Simulation summary

We ran DFT (LDA) on a (110) slab of rock-salt zirconium(III) nitride (slab thickness = 8.1 Å) and found that its WF is 2.69 eV. Experimentally, ZrN (Fm-3m) has a work function of 3.9 eV.